{"formula": "aqueous half-reaction [MoO3F(H2O)2]⁻ + H⁺ + e⁻ → [MoOF(OH)3(H2O)]⁻", "xc": "r²SCAN-D4/SMD//B3LYP-D4 with 12 explicit outer waters", "remark": "the method's mean absolute error on like measurements is 0.30 V", "standard reduction potential vs SHE [V]": -0.27}
{"formula": "reduction of aqueous [WOCl2(OH)(H2O)2] by one electron and one H⁺ to give [WCl2(OH)2(H2O)2]", "xc": "r²SCAN-D4/SMD//B3LYP-D4 with no outer waters", "remark": "the same calculation in ωB97M-V/SMD missed its lab check; the method's mean absolute error on like measurements is 0.26 V", "standard reduction potential vs SHE [V]": -0.72}
{"formula": "the aqueous half-reaction [AsO3(C6H5O2)]²⁻ + 2 H⁺ + 2 e⁻ ⇌ [AsO(C6H4O2)(OH)]²⁻ + H2O", "case": "ligand, in any protonation state: catecholate", "xc": "ωB97M-V/SMD//B3LYP-D4 with 12 explicit outer waters plus a DLPNO-CCSD(T) correction found without them", "remark": "the method's mean absolute error on like measurements is 0.08 V", "standard reduction potential vs SHE [V]": 0.37}
{"formula": "the aqueous half-reaction [Cu(C4H4O4)(H2O)5] + e⁻ ⇌ [Cu(C4H4O4)(H2O)2]⁻ + 3 H2O", "case": "ligand, in any protonation state: succinate", "xc": "r²SCAN-D4/SMD//B3LYP-D4 with 12 explicit outer waters", "remark": "the method's mean absolute error on like measurements is 0.30 V", "standard reduction potential vs SHE [V]": -0.09}
{"formula": "one-electron reduction of aqueous [Cu(C6H12NO4)(H2O)2]⁺ to neutral [Cu(C6H12NO4)(H2O)] with release of H2O", "case": "ligand, in any protonation state: bicinate", "xc": "r²SCAN-D4/SMD//B3LYP-D4 with no outer waters and a literature proton hydration energy", "remark": "the same calculation in ωB97M-V/SMD missed its lab check; the method's mean absolute error on like measurements is 0.26 V", "standard reduction potential vs SHE [V]": -0.37}
{"formula": "reduction of aqueous [WOF2(OH)(H2O)2] by one electron and one H⁺ to give [WF2(OH)2(H2O)2]", "xc": "ωB97M-V/SMD//B3LYP-D4 with 12 explicit outer waters", "remark": "the method's mean absolute error on like measurements is 0.19 V", "standard reduction potential vs SHE [V]": -0.77}
{"formula": "the aqueous half-reaction [Ru(HO2)3(H2O)3]⁺ + e⁻ ⇌ [Ru(HO2)3(H2O)3]", "case": "ligand, in any protonation state: peroxide", "xc": "r²SCAN-D4/SMD//B3LYP-D4 with no outer waters and a literature proton hydration energy", "remark": "the same calculation in ωB97M-V/SMD missed its lab check; the method's mean absolute error on like measurements is 0.26 V; a structure keeps a stray imaginary mode", "standard reduction potential vs SHE [V]": 0.04}
{"formula": "reduction of aqueous [WO2F(OH)(H2O)2] by one electron and one H⁺ to give [WOF(OH)2(H2O)2]", "xc": "PBE0-D3(BJ)/SMD//B3LYP-D4 with 12 explicit outer waters", "remark": "the method's mean absolute error on like measurements is 0.19 V", "standard reduction potential vs SHE [V]": -0.35}
{"formula": "cathodic half-reaction [GeF(OH)5]²⁻ + 2 H⁺ + 2 e⁻ → [GeOF(OH)]²⁻ + 3 H2O in aqueous medium", "xc": "ωB97M-V/SMD//B3LYP-D4 with 12 explicit outer waters", "remark": "the method's mean absolute error on like measurements is 0.19 V", "standard reduction potential vs SHE [V]": -0.42}
{"formula": "half-cell reaction [Cu(C2H3O3)(H2O)4]⁺(aq) + e⁻ ⇌ [Cu(C2H3O3)(H2O)](aq) + 3 H2O in water", "case": "ligand, in any protonation state: glycolate", "xc": "ωB97M-V/SMD//B3LYP-D4 with 12 explicit outer waters", "remark": "the method's mean absolute error on like measurements is 0.19 V", "standard reduction potential vs SHE [V]": -0.08}
{"formula": "aqueous half-reaction [MoO2F(OH)(H2O)2] + e⁻ ⇌ [MoOF(OH)3(H2O)]⁻", "xc": "ωB97M-V/SMD//B3LYP-D4 with 12 explicit outer waters", "remark": "the method's mean absolute error on like measurements is 0.19 V", "standard reduction potential vs SHE [V]": 0.06}
{"formula": "the aqueous half-reaction [Cu(C3H6NO2)(H2O)4]⁺ + e⁻ ⇌ [Cu(C3H6NO2)(H2O)] + 3 H2O", "case": "ligand, in any protonation state: β-alaninate", "xc": "ωB97M-V/SMD//B3LYP-D4 with no outer waters and a literature proton hydration energy", "remark": "this method missed its lab check; the method's mean absolute error on like measurements is 0.49 V", "standard reduction potential vs SHE [V]": 0.31}